CaIr<sub>2</sub>RhAl<sub>4</sub> intermetallic (R-3m) / SOGGA11 / density of states within about 0.4 eV of the Fermi level: 0.269 states/eV per atom
K3TiTa2O9 (P-3m1), neutral O interstitial, 30-atom cell / PBEsol / density of states within about 0.4 eV of the Fermi level: 0.253 states/eV per atom
hafnium titanium germanide Hf<sub>3</sub>Ti<sub>2</sub>Ge<sub>3</sub> (P6<sub>3</sub>/mcm) / r2SCAN+D3(BJ) / density of states within about 0.4 eV of the Fermi level: 0.503 states/eV per atom
Mn5NiS8 (I-4m2) / vdW-DF-cx / density of states within about 0.4 eV of the Fermi level: 0.539 states/eV per atom / spin polarisation near the Fermi level: -38.07 % / largest spin moment on one atom: 3.302 μB
MoIr<sub>5</sub> intermetallic (Amm2) / rSCAN / density of states within about 0.4 eV of the Fermi level: 0.788 states/eV per atom
PtNi<sub>2</sub>Cu<sub>3</sub>Al<sub>6</sub> intermetallic (Fmm2), Au incorporated on the Cu sublattice (Au<sub>Cu</sub>) (next to 8 Al, 4 Cu and 2 Ni), 1 out of 6 / PBEsol / density of states within about 0.4 eV of the Fermi level: 0.246 states/eV per atom
Sc2C (P-3m1), Fe substituting for Sc, 1 in 18 / r²SCAN (remark: doubtful: the cells may be in different spin or electronic states, so their differences needn't come from the stated change) / density of states within about 0.4 eV of the Fermi level: 0.537 states/eV per atom
In2Ga2N3As (R3m) / mTASK / density of states within about 0.4 eV of the Fermi level: 0.053 states/eV per atom
Co21NiPt2 (Immm) / r²SCAN / density of states within about 0.4 eV of the Fermi level: 0.863 states/eV per atom / spin polarisation near the Fermi level: -70.11 % / largest spin moment on one atom: 2.005 μB / energy of mixing from Co7Pt and Co7Ni in the Fm-3m structure: 1.482 meV/atom
NbCo<sub>2</sub>Ni intermetallic (R-3m) / r²SCAN / density of states within about 0.4 eV of the Fermi level: 0.531 states/eV per atom / spin polarisation near the Fermi level: -38.65 % / largest spin moment on one atom: 0.729 μB
ζ′-Au<sub>5</sub>Sn, In incorporated on the Au sublattice (In<sub>Au</sub>) (next to 10 Au and 2 Sn), 1 out of 20 / HSE12s (remark: doubtful) / density of states within about 0.4 eV of the Fermi level: 0.204 states/eV per atom
silver copper iodide AgCu<sub>2</sub>I<sub>4</sub> (P-42m), neutral I interstitial (I<sub>i</sub>), periodic cell with 28 atoms / PBEsol / density of states within about 0.4 eV of the Fermi level: 0.664 states/eV per atom
tantalum manganese boride TaMnB<sub>4</sub> (P6/mmm) / HSEsol / density of states within about 0.4 eV of the Fermi level: 0.217 states/eV per atom / largest spin moment on one atom: 3.457 μB
Sc<sub>4</sub>RuAg<sub>3</sub> intermetallic (P4/mmm) / PBEsol / density of states within about 0.4 eV of the Fermi level: 0.803 states/eV per atom
hafnium telluride Hf<sub>5</sub>Te<sub>4</sub> (I4/m), Ru incorporated on the Hf sublattice (Ru<sub>Hf</sub>) (12-fold site), 1 out of 15 / SOGGA / density of states within about 0.4 eV of the Fermi level: 0.589 states/eV per atom
SrCaPd2Ga4Si2 (C2) / r2SCAN+SOC / density of states within about 0.4 eV of the Fermi level: 0.299 states/eV per atom / energy of mixing from CaPdGa2Si and SrPdGa2Si in the Imm2 structure: 3.930 meV/atom
scandium hafnium nitride ScHf<sub>5</sub>N<sub>6</sub> (C2/m), neutral vacancy on the N sublattice (V<sub>N</sub>) (site 2 of 2), periodic cell with 36 atoms / PBEsol / density of states within about 0.4 eV of the Fermi level: 0.294 states/eV per atom
C14 Laves phase HfMn<sub>2</sub>, vanadium incorporated on the Hf sublattice, 1 out of 12 / PBEsol / density of states within about 0.4 eV of the Fermi level: 1.351 states/eV per atom / net spin moment of the cell: 0.001 μB / largest spin moment on one atom: 0.000 μB
Ag2SnSbTe4 (P2/m), neutral Te-on-Sb antisite, 32-atom cell / PBEsol / density of states within about 0.4 eV of the Fermi level: 0.339 states/eV per atom
PtPdSn<sub>4</sub> intermetallic (P4/mmm) / HSE06 / density of states within about 0.4 eV of the Fermi level: 0.316 states/eV per atom
LaZnIn intermetallic (P6<sub>3</sub>mc), Mg incorporated on the Zn sublattice (Mg<sub>Zn</sub>), 1 out of 8 / HSEsol / density of states within about 0.4 eV of the Fermi level: 0.198 states/eV per atom
rhodium nickel silicide RhNiSi<sub>2</sub> (P4mm) / PBEsol / density of states within about 0.4 eV of the Fermi level: 0.386 states/eV per atom
Hf<sub>2</sub>ScRh<sub>2</sub>In<sub>3</sub> intermetallic (Ama2) / PBEsol / density of states within about 0.4 eV of the Fermi level: 0.538 states/eV per atom
Al4N2PAs (P3m1), C substituting for As, 1 in 4 / HSE06 / density of states within about 0.4 eV of the Fermi level: 0.086 states/eV per atom
strontium silicide SrSi<sub>2</sub> (R-3m) / rev-vdW-DF2 / density of states within about 0.4 eV of the Fermi level: 0.159 states/eV per atom
barium iridium germanide Ba<sub>3</sub>Ir<sub>4</sub>Ge<sub>16</sub> (Fmmm), Y incorporated on the Ba sublattice (Y<sub>Ba</sub>) (18-fold site), 1 out of 6 / r²SCAN / density of states within about 0.4 eV of the Fermi level: 0.420 states/eV per atom
Ti3Mo4RuN8 (Cm), neutral N vacancy (site 5 of 8), 32-atom cell / HSE06 / density of states within about 0.4 eV of the Fermi level: 0.292 states/eV per atom
ordered Si<sub>0.5</sub>Sn<sub>0.375</sub>Ge<sub>0.125</sub> (P-43m) / PBEsol / density of states within about 0.4 eV of the Fermi level: 0.047 states/eV per atom / shear modulus (Hill average): 40.73 GPa / Young's modulus (Hill average): 101.1 GPa / elastic constant C11: 104.8 GPa / elastic constant C12: 45.43 GPa / elastic constant C44: 50.37 GPa
La2Pt2In (P4/mbm) / r²SCAN / density of states within about 0.4 eV of the Fermi level: 0.602 states/eV per atom
titanium oxide Ti<sub>5</sub>O (C2/c), neutral O interstitial (O<sub>i</sub>), periodic cell with 36 atoms / PBEsol / density of states within about 0.4 eV of the Fermi level: 0.821 states/eV per atom
nickel silicide Ni<sub>2</sub>Si (Pmmn) / LDA / density of states within about 0.4 eV of the Fermi level: 0.447 states/eV per atom
Mg<sub>4</sub>La<sub>2</sub>PtPd intermetallic (Amm2), Ba incorporated on the La sublattice (Ba<sub>La</sub>) (next to 10 Mg and 3 Pd), 1 out of 6 / PBEsol / density of states within about 0.4 eV of the Fermi level: 0.572 states/eV per atom